Calculated properties

Crystal  Symmetry  Functional  Result
Al₂Pt₂MgCa  P-3m1, trigonal  r2SCAN meta-GGA  shortest Pt–Al distance 2.53 angstrom; shortest Mg–Al distance 2.83 angstrom; shortest Ca–Pt distance 3.27 angstrom
SnGaMgSc  Pmmm, orthorhombic  r2SCAN meta-GGA  shortest Mg–Sn distance 3.03 angstrom; shortest Sc–Ga distance 3.03 angstrom
GaInCo₂Fe₂Ti₂  P-4m2, tetragonal  r2SCAN meta-GGA  shortest Co–Ga distance 2.55 angstrom; shortest Ti–Co distance 2.55 angstrom; shortest Ti–Fe distance 2.56 angstrom; shortest Fe–In distance 2.63 angstrom
SnRhTi  Cm, monoclinic  r2SCAN meta-GGA  shortest Ti–Rh distance 2.57 angstrom; shortest Rh–Sn distance 2.63 angstrom
Pa₂LiKSe₅  I4/mcm, tetragonal  r²SCAN+rVV10  shortest Li–Se distance 2.45 angstrom; shortest Pa–Se distance 2.84 angstrom; shortest K–Se distance 3.51 angstrom
Pt₄RuNb₅  P4/mmm, tetragonal  r2SCAN meta-GGA  shortest Nb–Ru distance 2.75 angstrom; nearest-neighbour Nb–Nb distance 2.82 angstrom; nearest-neighbour Pt–Pt distance 2.82 angstrom
WRb₂Br₆  C2/m, monoclinic  r²SCAN+U+rVV10  shortest W–Br distance 2.55 angstrom; shortest Rb–Br distance 3.69 angstrom
CrAsTe  P213  r2SCAN meta-GGA  shortest Cr–As distance 2.58 angstrom; shortest As–Te distance 2.62 angstrom
ScPa3N6  Cmc21  r2SCAN meta-GGA  shortest Sc–N distance 2.10 angstrom; shortest Pa–N distance 2.24 angstrom
GaAu₄MgSc₂  R-3m, rhombohedral  r2SCAN meta-GGA  shortest Mg–Au distance 2.81 angstrom; shortest Sc–Au distance 2.82 angstrom; shortest Au–Ga distance 2.88 angstrom
SnGeSe4  P-42c  r²SCAN+rVV10  shortest Ge–Se distance 2.37 angstrom; shortest Sn–Se distance 2.55 angstrom
Cu₄Zr₃Mg  I4/mmm, tetragonal  r2SCAN meta-GGA  shortest Mg–Cu distance 2.73 angstrom; shortest Zr–Cu distance 2.73 angstrom
SnU₂K₂Te₆  C2/m, monoclinic  r²SCAN+rVV10  shortest U–Te distance 3.05 angstrom; shortest Sn–Te distance 3.17 angstrom; shortest K–Te distance 3.50 angstrom
RhIr3  Cmmm  r2SCAN meta-GGA  nearest-neighbour Ir–Ir distance 2.71 angstrom; shortest Rh–Ir distance 2.71 angstrom
Ba₃PI₂  C2/m, monoclinic  r²SCAN+rVV10  shortest Ba–P distance 3.17 angstrom; shortest Ba–I distance 3.44 angstrom
GaFe₈Nb₃  R3m, rhombohedral  r2SCAN meta-GGA  nearest-neighbour Fe–Fe distance 2.41 angstrom; shortest Nb–Fe distance 2.79 angstrom; shortest Fe–Ga distance 2.81 angstrom
Ca₃P  P2₁/m, monoclinic  r²SCAN+rVV10  shortest Ca–P distance 2.87 angstrom
RuLaCa₂Sr  P4/mmm, tetragonal  r2SCAN meta-GGA  shortest La–Ru distance 2.60 angstrom; shortest Ca–Ru distance 2.96 angstrom; shortest Sr–Ca distance 3.94 angstrom
RbBa2ReN4  P21  r2SCAN meta-GGA  shortest Re–N distance 1.80 angstrom; shortest Ba–N distance 2.62 angstrom; shortest Rb–N distance 2.73 angstrom
Ca3Au2Sn  P4/mmm  r2SCAN meta-GGA  shortest Ca–Au distance 3.12 angstrom; shortest Ca–Sn distance 3.31 angstrom
TaS₂Br  Cmcm, orthorhombic  r²SCAN+rVV10  shortest Ta–S distance 2.50 angstrom; shortest Ta–Br distance 2.69 angstrom
Al₄Ag  Immm, orthorhombic  r2SCAN meta-GGA  nearest-neighbour Al–Al distance 2.79 angstrom; nearest-neighbour Ag–Ag distance 2.82 angstrom
CuGe₂Se₄  P-42m, tetragonal  r²SCAN+rVV10  shortest Cu–Se distance 2.39 angstrom; shortest Ge–Se distance 2.46 angstrom
Ba2HoPaSb4  P2/m  r²SCAN+rVV10  shortest Pa–Sb distance 3.05 angstrom; shortest Ho–Sb distance 3.12 angstrom; shortest Ba–Sb distance 3.46 angstrom
GaFrP  Immm, orthorhombic  r²SCAN+rVV10  shortest Ga–P distance 2.30 angstrom; shortest Fr–P distance 3.69 angstrom
PdZnAgF₆  C2/c, monoclinic  r2SCAN meta-GGA  shortest Zn–F distance 1.97 angstrom; shortest Pd–F distance 1.98 angstrom; shortest Ag–F distance 2.32 angstrom
ZnRhZrSc  P4mm, tetragonal  r2SCAN meta-GGA  shortest Sc–Rh distance 2.82 angstrom; shortest Zr–Rh distance 2.83 angstrom; shortest Sc–Zn distance 2.86 angstrom
Na2SrHfS4  P2/m  r2SCAN meta-GGA  shortest Hf–S distance 2.53 angstrom; shortest Na–S distance 2.80 angstrom; shortest Sr–S distance 2.88 angstrom
SnPO4  P21/c  r2SCAN meta-GGA  shortest P–O distance 1.52 angstrom; shortest Sn–O distance 2.01 angstrom
Zn₁₁PdHf  C2/m, monoclinic  r2SCAN meta-GGA  nearest-neighbour Zn–Zn distance 2.52 angstrom; shortest Pd–Zn distance 2.53 angstrom; shortest Hf–Zn distance 3.03 angstrom
Zn₂La₆N  P2₁/c, monoclinic  r2SCAN meta-GGA  shortest La–N distance 2.54 angstrom; shortest La–Zn distance 3.07 angstrom
LaCo2Ga3  Cmcm  r2SCAN meta-GGA  shortest Co–Ga distance 2.41 angstrom; shortest La–Ga distance 3.20 angstrom